formula & case & method & result \\
\hline
transition state for the gas-phase ligand-exchange reaction MoI$_4$ + SiH$_2$Cl$_2$ → MoClI$_3$ + SiH$_2$ClI & reaction in the triplet state & ωB97X-D3(BJ) & length of the breaking Mo–I bond 2.62 Å; bond order (Mayer) of the Mo–I bond undergoing cleavage 0.91; length of the breaking Si–Cl bond 2.29 Å; bond order (Mayer) of the Si–Cl bond undergoing cleavage 0.71; distance between the Mo and Cl atoms of the bond being made 2.52 Å; Mayer bond order of the developing molybdenum–chlorine bond 0.56 \\
gas-phase protolysis Mo(CH2CHCH2)Cp(CO)2 + HI → Mo(CH2CHCH2)I(CO)2 + CpH & - & ωB97X-D3(BJ) & r(Mo–I) for the bond formed in the first product 2.60 Å; first-product Mayer bond order for the newly created Mo–I bond 1.07; Mo Hirshfeld charge (first product) 0.42 e; length of the newly formed H–C bond in the second product 1.11 Å; Mayer bond order of the new H-C bond in the second product 0.92 \\